First-principles data

compound & space group & case & method & avg. transverse strain ε_T [%] \\
\hline
cinnabar (HgS) & P3221 & +0.75% uniaxial strain along [0001] & r²SCAN+D3(BJ) & -0.250 \\